compound	system	method	remark	(+2/+1) charge transition level above the VBM of monoclinic HfO$_2$ [eV]	(+1/0) charge transition level above the VBM of monoclinic HfO$_2$ [eV]	(0/-1) charge transition level above the VBM of monoclinic HfO$_2$ [eV]
oxygen vacancy with an added nitrogen atom near the interface of monoclinic HfO$_2$(001) deposited on amorphous SiO$_2$	2.5 Å from interface 1 in m-HfO$_2$	TASK	one site in one model; a metastable level in HSE06; the same calculation in HSE06 missed its lab check	1.33	1.67	0.92